Simulation summary

Calculations on CHf4N3 (space group #139) with DFT (r2SCAN) yield a near-Fermi-level density of states (DOS, window half-width ≈ 0.2 eV) of 0.242 states/eV per atom.
Calculations on Hf2NbMoN4 (space group P-6m2) with DFT (PBE) yield a near-Fermi-level density of states (DOS, window half-width ≈ 0.2 eV) of 0.428 states/eV per atom.
With DFT (PBEsol), we obtain for Au3Li (space group #221) (remark: doubtful) a near-Fermi-level density of states (DOS, window half-width ≈ 0.2 eV) of 0.249 states/eV per atom and a mean carrier speed at the Fermi energy of 8.098 10⁵ m/s.
Calculations on N2NbTi (space group #123) with DFT-LDA yield a near-Fermi-level density of states (DOS, window half-width ≈ 0.2 eV) of 0.483 states/eV per atom.
With DFT-LDA, we obtain for HfTiN2 (space group P4/mmm) (+3.6% shear strain between [100] and [001]) a near-Fermi-level density of states (DOS, window half-width ≈ 0.2 eV) of 0.381 states/eV per atom, a mean carrier speed at the Fermi energy of 7.744 10⁵ m/s, a strain energy of 5.742 meV/atom and a τ of 5.237 GPa.
Calculations on hexagonal close-packed lutecium with DFT (r2SCAN) yield a near-Fermi-level density of states (DOS, window half-width ≈ 0.2 eV) of 1.665 states/eV per atom and a mean carrier speed at the Fermi energy of 3.035 10⁵ m/s.
With SCAN, we obtain for FeMnNiPt (space group #47) (remark: not the ground state) a near-Fermi-level density of states (DOS, window half-width ≈ 0.2 eV) of 0.817 states/eV per atom, a mean carrier speed at the Fermi energy of 3.769 10⁵ m/s, a spin polarization P close to the Fermi level of -49.25 % and a maximum local spin moment of 3.559 μB.
With DFT (PBEsol), we obtain for PdPt3Si4 (space group #38) a near-Fermi-level density of states (DOS, window half-width ≈ 0.2 eV) of 0.142 states/eV per atom.
With DFT (PBEsol), we obtain for NiPdSi2 (space group #26) a near-Fermi-level density of states (DOS, window half-width ≈ 0.2 eV) of 0.278 states/eV per atom.
Calculations on Cr3Te (space group #225) with DFT (PBEsol) (remark: doubtful) yield a near-Fermi-level density of states (DOS, window half-width ≈ 0.2 eV) of 1.154 states/eV per atom, a mean carrier speed at the Fermi energy of 2.442 10⁵ m/s, a spin polarization P close to the Fermi level of 53.35 % and a maximum local spin moment of 1.692 μB.
Calculations on PtNi3Ge4 (space group Pm) (+0.75% biaxial strain in the (100) plane) with optB86b-vdW yield a near-Fermi-level density of states (DOS, window half-width ≈ 0.2 eV) of 0.330 states/eV per atom.
Calculations on Bi4CdGaSr2 (space group #119) with DFT (PBEsol) yield a near-Fermi-level density of states (DOS, window half-width ≈ 0.2 eV) of 0.301 states/eV per atom.